Computed values

With r2SCAN, we obtain for the aluminum interstitial (Al(i)) in Mo3Zn3N [Fd-3m, No. 227] (remark: with one Zn atom pushed out of its site) an insertion voltage for a single Al atom of -1.26 V and a volume occupied by a single inserted Al atom of 19.2 Å^3.

Calculations on ZnAlSbTe [R3m, No. 160] with r2SCAN+rVV10 yield a shear modulus of 29 GPa and an E-modulus of 73 GPa.

With r2SCAN, we obtain for Zr3Al2 [P42/mnm, No. 136] a crystal elongation from the Wulff construction of 1, a flatness of the equilibrium crystal habit of 1.04, a fraction of the Wulff shape covered by the predominant {hkl} family of 24.3 %, an average surface energy of the equilibrium crystal shape of 1.84 J/m2, an E_form (5 nm NP) of -0.155 eV/atom and a sphericity Ψ of the equilibrium particle shape of 0.98.

Calculations on lithium chromium titanate [Imma, No. 74] with r2SCAN yield a volume per atom of 10.2 A^3/atom.

With r2SCAN, we obtain for a (3 2 1)-oriented MgHg7Zn8S16 surface [P1, No. 1] an E_surf of 0.34 J/m2.

Calculations on LiMgAlSe3 [Cc, No. 9] with r2SCAN yield a volume per atom of 24.3 A^3/atom.

With r2SCAN, we obtain for Li3CuFe2O6 [C2/m, No. 12] an E_form of -1.67 eV/atom.

Calculations on a (0 0 1)-oriented Ba3Dy2O6 surface [I4/mmm, No. 139] with r2SCAN yield an E_surf of 0.66 J/m2.

Calculations on Hf3NbMn8 [P3m1, No. 156] (nonmagnetic calculation) with r2SCAN yield a calculated density of 10.94 g/cm³, a cohesion energy of 4.20 eV/atom and a total density of states (TDOS) at E_F of 1.35 per eV per atom.

With r2SCAN, we obtain for magnesium aluminum oxide spinel [Fd-3m, No. 227] a calculated density of 3.59 g/cm³, an E_hull (compound itself excluded from the hull) of -41 meV per atom and a cohesion energy of 6.15 eV/atom. When it is measured, the density is 3.6 g/cm³ (spinel, 298 K) and the cohesive energy is 6.101 eV per atom.

Calculations on ZnSc3N2 [P63/mmc, No. 194] with r2SCAN yield a net magnetic moment μ of 0.03 μB/atom.

With r2SCAN+rVV10, we obtain for a (2 0 -1)-oriented Ta2Te2Se surface [C2/m, No. 12] an E_surf of 0.20 J/m2.

Calculations on Sc2ZrAg [Fm-3m] with r2SCAN yield a net magnetic moment μ of 0.80 μB/atom.

With r2SCAN+rVV10, we obtain for NaAgTe [Cmcm, No. 63] (nonmagnetic calculation) a volume per atom of 26.6 A^3/atom.

With r2SCAN+rVV10, we obtain for LiCu3TiSe4 [P-43m, No. 215] a shear modulus of 22 GPa and an E-modulus of 58 GPa.

Calculations on LiHg3 [P63/mmc, No. 194] with PBEsol yield a shear modulus of 13 GPa and an E-modulus of 35 GPa.

Calculations on Sb(BF4)F4 [P21/c, No. 14] with r2SCAN+rVV10 yield an E_form of -2.64 eV/atom.

Calculations on Tl8Ti8W7SeO40F8 [C2, No. 5] with r2SCANh yield a volume per atom of 14.7 A^3/atom.

With r2SCAN, we obtain for PbBiO(AsO4) [C2/m, No. 12] a calculated density of 7.87 g/cm³, an E_hull (compound itself excluded from the hull) of 14 meV per atom and a cohesion energy of 4.19 eV/atom.

With PET-MAD, on structures that it relaxed and DFT didn't, we obtain for a (0 0 1)-oriented HfPd12Pb3 surface [P4/mmm, No. 123] (remark: on the Pd side of (001), with the saddle 0.07 eV below the gas) an activation energy for dissociative chemisorption of H2(g) (ML potential energies and geometries) of 0.00 eV.

With HSE06, we obtain for K2Nb3F9 [P-1] a calculated bandgap of 2.25 eV.

Calculations on EuMgPd [Pnma, No. 62] with r2SCAN+rVV10 yield an E_form of -0.59 eV/atom.

With r2SCAN, we obtain for a (2 2 1)-oriented Co2RuSn surface [Fm-3m, No. 225] a WF of 4.78 eV.

Calculations on Ba6CaHf(BO3)6 [R-3, No. 148] with HSE06 yield a calculated bandgap of 6.33 eV.

With r2SCAN, we obtain for Ba3Pt4As4 [Immm, No. 71] an E_form of -0.99 eV/atom.

Calculations on VCr3Ga2C2 [P3m1] (no spin) with r2SCAN yield a calculated density of 6.92 g/cm³, a cohesion energy of 4.66 eV/atom and a total density of states (TDOS) at E_F of 0.73 per eV per atom.

Calculations on In5Bi3 [I4/mcm] with PBEsol yield a volume per atom of 27.9 A^3/atom.

With r2SCAN+U, we obtain for La15Cu16ScO48 [R3, No. 146] a calculated density of 7.07 g/cm³ and an E_hull (compound itself excluded from the hull) of 35 meV per atom.

With r2SCAN+rVV10, we obtain for a (1 0 1)-oriented LiCuGa2S4 surface [I-4, No. 82] an E_surf of 0.71 J/m2.

Calculations on a (1 0 0)-oriented CaY2O4 surface [Fd-3m, No. 227] with band alignment (HSE06, as a correction to r2SCAN) yield a conduction-band discontinuity ΔE_C with respect to GaN (HSE06 hybrid functional) of 3.03 eV, a HSE06 valence band offset (hole barrier) from GaN of -0.42 eV and a HSE06 limiting barrier height from GaN at the most stable surface of -0.42 eV.

With r2SCAN, we obtain for LaIrSiN [P4/nmm] a B_0 of 175 GPa.

With r2SCAN, we obtain for a (10-10)-oriented Zr2GaC MAX phase surface a WF of 3.34 eV.